Simulation summary

The (213) surface of Cu2ZnGeTe4 (space group I-4) was studied in r²SCAN+rVV10, where its surface formation energy equals 0.57 J m-2.

Within DFT (r2SCAN), Ti16ReC8As7 (space group No. 187) is found to have a density of 6.17 g/cm^3, a decomposition energy (negative if stable) of 110 meV atom⁻¹, a cohesive energy of 6.00 eV/atom and a density of states at the Fermi level of 0.52 per eV per atom.

Within DFT (r2SCAN), Zr4MnCu(332) (space group No. 97) is found to have a surface formation energy of 1.70 J m-2.

Within r²SCAN+rVV10, Sm2InTe (space group No. 63) (remark: 4f moments left out) is found to have a magnetic moment per atom of 0.00 μB per atom.

LiEr3In4 (space group No. 229) was studied in r²SCAN+rVV10 (remark: 4f levels left out), where its calculated band gap Eg equals 0.00 eV.

Within r²SCANh, Be2PbSnP4 (space group I-4) is found to have a magnetic moment per atom of 0.00 μB per atom.

GdNi3ZnB (space group P6/mmm) was studied in DFT (r2SCAN), where its bulk elastic modulus equals 150 GPa.

Within the study of a defect (r²SCAN, against HSE06's band edges), interstitial Ni in beta-TaON (space group P21/c) is found to have an energy of formation of the defect with the Fermi energy at the gap centre, in the growth limit that favours it of 2.09 eV and a formation energy of the interstitial with the Fermi level at midgap, referenced to the pure element of 2.09 eV.

Ag2NiF4(100) (space group No. 14) was studied in DFT (r2SCAN), where its surface formation energy equals 0.48 J m-2.

rock-salt NaF (space group Fm-3m) was studied in hybrid DFT (HSE06), where its calculated minimum direct energy gap equals 8.73 eV. Experimentally, NaF (Fm-3m) has a band gap of 11.0 eV.

Within DFT (r2SCAN), SrYIn (space group No. 194) is found to have an atomic volume of 32.1 A^3/atom.

In3SiCN3(001) (space group No. 6) was studied in DFT (r2SCAN) (remark: may be polar), where its surface formation energy equals 1.78 J m-2.

Within DFT (r2SCAN), L21 Ir2MnGa is found to have a lowest antisite pair formation energy of 0.23 eV.

Within DFT (r2SCAN), Ba2NdBiO6 (space group No. 12) (remark: 4f levels left out) is found to have a calculated band gap Eg of 2.52 eV.

HfZr4N (space group P63/mmc) was studied in DFT (r2SCAN), where its E_form equals -0.64 eV/atom.

Within DFT (r2SCAN), Ti5Nb2O14 (space group No. 65) is found to have a bulk elastic modulus of 228 GPa.